Relaxed structures from a DFT study of the reaction O-H* + Ti(OiPr)4 → O-Ti(OiPr)3* + iPrOH (first ligand exchange) on hydroxylated β-Ga2O3(010), with 5.8 terminal OH and 5.8 bridging OH per nm²

They can include metastable forms and reference structures, such as a clean host or a free molecule. Learned potentials proposed many of the starting structures, and made any amorphous part.

A slab (C9Ga48H52O91Ti), relaxed in r2SCAN+rVV10 with the first 64 atoms held:
201
Lattice="11.595 0 0 -2.9132 11.8541 0 0 0 30" pbc="T T F"
H 0.086 2.013 6
H 5.876 2.017 6.003
H 3.481 5.823 6.08
H 9.279 5.826 6.08
H 0.776 6.104 6.14
H 6.575 6.106 6.142
H 3.143 9.469 6.338
H 8.938 9.467 6.337
O 2.661 6.245 6.365
O 8.458 6.245 6.366
O -0.102 5.953 6.536
O 5.697 5.956 6.537
O 2.764 10.25 6.752
O 8.56 10.249 6.75
O -0.211 1.915 6.909
O 5.583 1.913 6.912
H -0.789 7.461 7.335
H 5.008 7.463 7.335
H 4.661 0.448 7.402
H 10.461 0.448 7.402
H -1.98 11.414 7.382
H 3.818 11.414 7.382
H 4.384 3.201 7.571
H 10.173 3.206 7.567
Ga 0.117 4.928 8.009
Ga 5.914 4.929 8.009
Ga 2.827 6.977 7.999
Ga 8.624 6.977 8
O 1.466 0.061 8.066
O 7.263 0.061 8.067
O -1.32 7.886 8.054
O 4.477 7.888 8.054
O 1.3 11.826 8.139
O 7.098 11.827 8.137
O 1.547 3.789 8.156
O 7.344 3.789 8.156
O 4.306 3.982 8.152
O 10.102 3.982 8.155
O 1.374 8.075 8.207
O 7.172 8.075 8.207
Ga 1.709 9.922 8.244
Ga 7.506 9.922 8.243
Ga 1.116 1.959 8.26
Ga 6.912 1.959 8.261
Ga 2.921 4.041 9.534
Ga 8.717 4.042 9.535
Ga 4.236 1.048 9.645
Ga 10.034 1.049 9.644
O 2.686 2.036 9.598
O 8.483 2.036 9.598
O 0.06 5.902 9.586
O 5.857 5.903 9.587
O 2.857 5.961 9.554
O 8.654 5.961 9.555
Ga -0.029 7.827 9.558
Ga 5.768 7.827 9.558
O 0.17 9.835 9.603
O 5.967 9.835 9.604
Ga -1.381 10.825 9.586
Ga 4.416 10.825 9.586
O 2.834 9.941 9.747
O 8.632 9.941 9.747
O 0.026 1.931 9.768
O 5.823 1.93 9.769
O 4.155 3.978 11.046
O 9.95 3.979 11.049
O -1.292 7.877 11.042
O 4.51 7.875 11.035
O 1.545 3.845 11.137
O 7.344 3.847 11.136
Ga -0.03 4.84 11.069
Ga 5.766 4.838 11.071
Ga 2.899 7.003 11.073
Ga 8.701 7 11.077
O 1.33 8.006 11.134
O 7.135 8.016 11.144
O 4.273 0.045 11.185
O 10.072 0.05 11.187
Ga 1.332 1.868 11.218
Ga 7.124 1.871 11.212
Ga 1.541 9.985 11.23
Ga 7.354 9.994 11.219
O -1.406 11.817 11.156
O 4.403 11.821 11.152
Ga 2.994 4.045 12.56
Ga 8.788 4.052 12.561
O 0.032 5.9 12.571
O 5.868 5.9 12.571
O 2.811 5.956 12.59
O 8.614 5.963 12.604
Ga -0.121 7.832 12.573
Ga 5.681 7.819 12.554
O 0.093 9.794 12.64
Ga 4.354 1.04 12.73
Ga 10.153 1.068 12.723
O 0.171 1.932 12.742
O 5.957 1.932 12.732
O 2.785 2.058 12.67
O 8.573 2.07 12.667
O 5.891 9.804 12.656
O 2.71 9.941 12.737
Ga -1.462 10.798 12.705
Ga 4.316 10.812 12.703
O 8.504 9.952 12.758
O 4.297 4.021 14.01
O 10.086 3.988 14.016
O 4.406 7.808 13.982
O -1.422 7.85 14.029
Ga 0.074 4.896 14.088
Ga 5.876 4.927 14.111
Ga 2.799 6.97 14.134
Ga 8.591 6.967 14.147
O 1.224 7.917 14.147
O 10.067 0.039 14.245
Ga 1.412 1.899 14.249
Ga 7.208 1.912 14.221
O 1.627 3.904 14.175
O 7.429 3.919 14.19
O 7.043 7.964 14.185
Ga 7.233 9.963 14.247
O -1.425 11.836 14.25
O 4.366 11.852 14.241
O 4.292 0.012 14.27
Ga 1.562 9.914 14.352
Ga 3.189 4.013 15.509
Ga 8.992 3.996 15.522
Ga -0.295 7.845 15.532
Ga 5.453 7.888 15.528
O 5.833 2.025 15.643
O 2.786 2.17 15.637
O 0.103 5.946 15.617
O 5.905 5.988 15.647
O 0.047 9.681 15.599
O 5.839 9.735 15.633
O 0.043 1.94 15.681
O 8.555 2.149 15.672
O 2.852 5.889 15.667
O 8.658 5.885 15.683
O 2.836 9.683 15.677
Ga 4.268 10.735 15.736
Ga 10.013 1.023 15.797
Ga 4.245 1.066 15.757
O 8.548 9.93 15.767
Ga -1.379 10.794 15.775
H -0.075 2.758 16.206
H 5.673 2.852 16.151
H -0.348 5.459 16.344
H 3.398 6.423 16.34
H 5.434 5.501 16.361
H 9.193 6.401 16.362
H 8.022 10.357 16.483
O 4.537 4.049 16.847
H 7.321 0.932 16.877
O 10.347 4.01 16.854
O 4.272 7.619 16.945
H 3.613 8.336 16.865
O -1.371 7.507 17.02
O 7.171 0.032 17.218
O 10.188 0.025 17.3
O 4.348 0.227 17.388
H -1.777 8.29 17.403
O -1.132 11.583 17.392
H 3.407 -0.001 17.632
H 1.113 0.395 17.588
H 7.156 4.114 17.577
H 6.401 11.622 17.623
H 4.319 3.806 17.751
H 10.054 3.947 17.766
H 5.066 9.775 18.496
H 8.427 2.221 18.576
C 7.407 4.117 18.641
Ti 5.732 0.3 18.848
H 8.291 4.742 18.795
O 6.431 1.97 18.958
H 3.01 1.74 19.114
C 7.622 2.702 19.157
H 6.572 4.586 19.167
H 3.553 8.169 19.613
C 4.802 9.923 19.554
O 3.687 10.796 19.614
H 6.233 11.525 19.842
O 4.347 0.465 20.007
H -1.11 11.642 20.044
C 3.265 1.37 20.122
H 5.234 7.878 20.061
C 4.406 8.584 20.147
H 6.855 9.916 20.223
C 5.975 10.559 20.281
C 7.994 2.682 20.631
H 4.566 3.036 20.565
C 2.062 0.632 20.684
H 1.198 1.298 20.75
H 8.935 3.211 20.799
H 8.105 1.656 20.981
C 3.684 2.55 20.986
H 2.876 3.282 21.056
H 7.213 3.166 21.221
H 4.147 8.705 21.201
H 5.722 10.712 21.333
H 2.29 0.258 21.684
H 3.929 2.204 21.992
